HLE17 run on Sc3P in Pnma finished: density of states within about 0.4 eV of the Fermi energy = 1.233 states/eV per atom
r²SCAN+rVV10 run on NbMoSe3Te in P-3m1, bismuth at the selenium position (site 3 of 3), on 1 of 18 sublattice sites finished: density of states within about 0.4 eV of the Fermi energy = 0.560 states/eV per atom
r2SCAN run on Hf2Nb2TiC5 in R-3m, zirconium at the hafnium position, 16.7% Zr-doped finished: density of states within about 0.4 eV of the Fermi energy = 0.240 states/eV per atom
MS1 run on Hf2V2C3N in Pmmm, neutral vanadium-site vacancy (next to 4 C and 2 N), 32 atoms per supercell finished: density of states within about 0.4 eV of the Fermi energy = 0.433 states/eV per atom
HSE06 run on Sc2AgSi2 in P4/mbm, neutral scandium antisite on the silver site, 30 atoms per supercell finished: density of states within about 0.4 eV of the Fermi energy = 0.350 states/eV per atom
r2SCAN run on TiCu5 in F-43m finished: density of states within about 0.4 eV of the Fermi energy = 0.563 states/eV per atom
LDA run on AgCuGa4 in P4/mmm finished: density of states within about 0.4 eV of the Fermi energy = 0.312 states/eV per atom
PBEsol run on Y6Rh2AlIn5Ge4 in Amm2 finished: density of states within about 0.4 eV of the Fermi energy = 0.336 states/eV per atom, energy of mixing ΔE_mix (reference states: Y3RhAl3Ge2 and Y3RhIn3Ge2, both in space group P-62m) = 0.733 meV/atom
LDA run on Ta2NbW4 in Cm, neutral tungsten-site vacancy (site 3 of 4), 28 atoms per supercell finished: density of states within about 0.4 eV of the Fermi energy = 0.748 states/eV per atom
HSE12s run on NbTi3O8 in Cm, phosphorus at the oxygen position (site 3 of 8), on 1 of 24 sublattice sites finished: density of states within about 0.4 eV of the Fermi energy = 0.249 states/eV per atom
HSE06 run on ordered Hf0.5Ti4.5Ge3 in P312, neutral hafnium antisite on the titanium site (site 1 of 4), 32 atoms per supercell finished: density of states within about 0.4 eV of the Fermi energy = 0.436 states/eV per atom
HSE06 run on LaAu3As2 in P-1, Ba substituting for La, 1 in 4 finished: density of states within about 0.4 eV of the Fermi energy = 0.185 states/eV per atom
PBEsol run on Ti2MoC2Si in P-6m2, boron at the carbon position (next to 3 Mo and 3 Ti), on 1 of 16 sublattice sites (remark: doubtful: this method may have relaxed the cell to another structure than the given one) finished: density of states within about 0.4 eV of the Fermi energy = 0.413 states/eV per atom
HSE06 run on Ca3MgPd8 in R3m finished: density of states within about 0.4 eV of the Fermi energy = 0.394 states/eV per atom
r2SCAN run on As4Se3O4 in Amm2 finished: density of states within about 0.4 eV of the Fermi energy = 0.075 states/eV per atom
PBEsol run on WC-type MoC, antimony at the molybdenum position, on 1 of 18 sublattice sites finished: density of states within about 0.4 eV of the Fermi energy = 0.279 states/eV per atom
HSEsol run on Y2Ni4Ga3Si in P-4m2 finished: density of states within about 0.4 eV of the Fermi energy = 0.462 states/eV per atom
r2SCAN run on Ir3Rh2Cu2 in Imm2 finished: density of states within about 0.4 eV of the Fermi energy = 1.037 states/eV per atom
HSE06 run on Pt3In2 in P63/mmc finished: density of states within about 0.4 eV of the Fermi energy = 0.165 states/eV per atom
PBEsol run on Y3IrNi2Al3 in P31m, neutral Al vacancy, 27-atom cell finished: density of states within about 0.4 eV of the Fermi energy = 0.749 states/eV per atom
r2SCAN run on CaIn2SnBi2 in Pmc21 finished: density of states within about 0.4 eV of the Fermi energy = 0.415 states/eV per atom
PBEsol run on Hf2Co3Si4 in P21/c, neutral Co vacancy (6-fold site), 36-atom cell finished: density of states within about 0.4 eV of the Fermi energy = 0.495 states/eV per atom
HSE06 run on MnP-type PdSi, gallium at the palladium position, on 1 of 16 sublattice sites finished: density of states within about 0.4 eV of the Fermi energy = 0.253 states/eV per atom
r2SCAN run on Zr3Pd4 in R-3, lithium at the palladium position (site 2 of 3), on 1 of 16 sublattice sites finished: density of states within about 0.4 eV of the Fermi energy = 0.699 states/eV per atom